rhombohedral In2GaAlO6 (R3), +1% [0001] uniaxial strain by GGA-PBEsol -> calculated band gap 2.16 eV
germanium(II) sulfide, ultrathin sheet, lattice fixed to that of SnS by LDA -> mean electron effective mass 0.32 electron masses